Simulation summary

| Formula | Symmetry | System | Theory | Remark | Isotropic part of the ¹²¹Sb hyperfine tensor [MHz] | Anisotropic HFCC A$_{dip}$(¹²¹Sb) (with A∥ = A$_{iso}$ + 2A_dip) [MHz] |
|---|---|---|---|---|---|---|
| HfSiO4 | I41/amd | Sb on Hf's site, charge -2, spin 1/2, about D2d symmetry, nucleus: Sb with 4 O at 2.25 Å, part of the defect and with the most spin | PBEsol on HSE06 geometries | this charge is never the stable one; the isotropic part lacks core polarization; in a test radical the isotropic part was over 25% off the all-electron value | -343 | 508 |
| rutile tin dioxide | - | Sb–Al complex ($\mathrm{Sb_{Sn}}$–$\mathrm{Al_{Sn}}$), charge +1, spin 1/2, about C1 symmetry, nucleus: Sb with 6 O at 1.99 to 2.02 Å, part of the defect, 4.14 Å from the atom with the most spin | DD-PBE0 on HSE06 geometries | the isotropic part lacks core polarization | -4.95 | 0.25 |